Q: What does r2SCAN give for the (114) facet of orthorhombic Ca$_3$Cu$_4$Si$_4$ (space group Immm)?
A: The surface energy σ is 1.07 J/m².

Task: estimate the r2SCAN+rVV10 result for the (001) facet of monoclinic Rb$_2$Sb$_3$Te$_6$ (space group C2/m).
Answer: surface energy σ 0.31 J/m²